Calculations on Ca substituting for Al paired with Cl substituting for O (Ca_Al–Cl_O) in sapphire (aluminum(III) oxide) (in its lowest form at each charge) with HSE06 hybrid DFT (remark: the supercell may bias an open shell's anisotropy; not checked against measurements) yield a lowest principal value of the elastic dipole (positive if it expands the crystal) (charge +2, Fermi level at the valence band top) of 27.9 eV, a middle principal value of the elastic dipole (positive if it expands the crystal) (charge +2, Fermi level at the valence band top) of 37.0 eV and a highest principal value of the elastic dipole (positive if it expands the crystal) (charge +2, Fermi level at the valence band top) of 51.6 eV.